Simulation summary

Within r²SCAN, the Σ5 (001) twist grain boundary in rock-salt TaC (remark: not checked against measurements) is found to have a work of separation of 0.98 J/m².
a layer of fluorine (7.4 atoms/nm²) sandwiched between two (010) surfaces of C2/m-type CuAl (listed from the bottom up, close-packed rows parallel) was studied in r²SCAN (remark: this method missed its lab check; an idealized interface; a lower structure may exist), where its work of separation (at the weakest cut) equals 1.33 J/m².
Within GGA-PBEsol, the Σ7 (321)[-111] symmetric tilt grain boundary in fcc Ag (remark: not checked against measurements) is found to have a work of separation of 1.77 J/m².
(33-65)/(33-65) symmetric tilt interface with common [1-100] axis between two grains of hcp Ru was studied in RPBE (remark: not checked against measurements; the work of separation may be too high; may not be converged), where its work of separation equals 4.29 J/m².